Q: What does r2SCAN give for ordered W0.125Mo0.875 [P4/mmm]?
A: The density of states within about 0.4 eV of the Fermi energy is 0.602 states/eV per atom.

Q: What does r2SCAN give for the lanthanum platinum antimonide LaPtSb [P6_3mc]?
A: The density of states within about 0.4 eV of the Fermi energy is 0.323 states/eV per atom.

Task: estimate the r2SCAN result for SrNiCu2Ga4 [R-3m].
Answer: density of states within about 0.4 eV of the Fermi energy 0.339 states/eV per atom

Q: What does r2SCAN give for Mn substituting for Ta in TiTaW [P3m1] (1 in 9)?
A: The density of states within about 0.4 eV of the Fermi energy is 1.040 states/eV per atom.

Task: estimate the PBEsol result for Al substituting for Si in Ta2Ni2GeSi [Pmc21] (1 in 4).
Answer: density of states within about 0.4 eV of the Fermi energy 0.579 states/eV per atom

Q: What does r2SCAN give for neutral V_{W} (site 5 of 6) in ordered Hf0.5Ti0.5W7 [Cmmm] (supercell of 32 atoms)?
A: The density of states within about 0.4 eV of the Fermi energy is 0.568 states/eV per atom.

Q: What does HSE06 give for Cd_{Zn} (next to 1 Ni and 2 Zn) in La2NiZn3 intermetallic [Pmm2] (1/12 substitution)?
A: The density of states within about 0.4 eV of the Fermi energy is 0.631 states/eV per atom.

Q: What does optB88-vdW give for WCs2ClBr5 [I4mm]?
A: The density of states within about 0.4 eV of the Fermi energy is 0.852 states/eV per atom.

Q: What does HSE06 give for P_{As} in CuGeAsS [R3m] (25% P substitution)?
A: The density of states within about 0.4 eV of the Fermi energy is 0.022 states/eV per atom.

Q: What does r2SCAN+SOC give for TiIr2Al [I4/mmm]?
A: The density of states within about 0.4 eV of the Fermi energy is 0.261 states/eV per atom.

Q: What does LDA give for Ba6RuOsN6O [R3]?
A: The density of states within about 0.4 eV of the Fermi energy is 0.702 states/eV per atom and the maximum atom-resolved spin moment is 0.001 Bohr magnetons.

Task: estimate the WC result for Pb_{Al} (site 4 of 7) in WAl4 intermetallic [Cm] (1/24 substitution).
Answer: density of states within about 0.4 eV of the Fermi energy 0.266 states/eV per atom